Calculated properties

trigonal Ni₅Pd (#164) was studied in MACE-MPA-0 (machine-learned potential), where its enthalpy of formation equals 0.07 eV per atom. monoclinic Sr₆Pr₂Fe₄O₁₅ (#5) was studied in PBE+U, where its enthalpy of formation equals -2.72 eV per atom. Within PET-MAD-S 1.6 (machine-learned potential), Ga4AlAs5 (R3m) is found to have an enthalpy of formation of -0.48 eV per atom. Within revTPSS, orthorhombic ordered TiNb₀.₅Ta₀.₅Si₄ (#25) (remark: doubtful: it includes the strain energy of another functional's geometry) is found to have an enthalpy of formation of -0.58 eV per atom.